* Sr$_{2}$PbSnTe$_{4}$ (space group R$\bar{3}$m, rhombohedral): HSE06 hybrid DFT computed smallest direct band-gap energy E$_{g}$,dir 1.87 eV, computed electronic band gap E$_{g}$ with SOC included 1.31 eV
* KNbTeO$_{6}$ (space group Ima2, orthorhombic): GGA-PBEsol computed smallest direct band-gap energy E$_{g}$,dir 2.69 eV
* Ba$_{2}$Cu$_{2}$HfTe$_{5}$ (space group C2/m, monoclinic): HSE06 hybrid DFT computed smallest direct band-gap energy E$_{g}$,dir 0.50 eV, computed electronic band gap E$_{g}$ with SOC included 0.05 eV
* Ge$_{2}$MoO$_{6}$ (space group C2/c, monoclinic): r²SCAN+U computed smallest direct band-gap energy E$_{g}$,dir 1.43 eV, computed electronic band gap E$_{g}$ with SOC included 1.42 eV